Within AM05, Ga substituting for Sn (site 4 of 4) in SrMg2Sn4 (P-1) (1 in 16) is found to have a density of states within about 0.4 eV of the Fermi energy of 0.398 states/eV per atom.

Within r²SCAN, As_Al^0 (site 1 of 3) in Al3Ga4As6Sb (Cm, no. 8) (56 atoms/cell) is found to have an average outward movement of the atoms coordinating the defect site of 0.121 Å and a maximum host-atom displacement of 0.127 Å.

V_Al^0 in AlTaHf2C3 (R3m, no. 160) (28-atom cell, chemical potentials of the pure elements) was studied in r²SCAN, where its defect formation energy equals 3.9 eV.

Within PET-OMat-S (machine-learned potential), NiNbZrP (P2_1/m, no. 11) is found to have a V/N of 16 A^3/atom.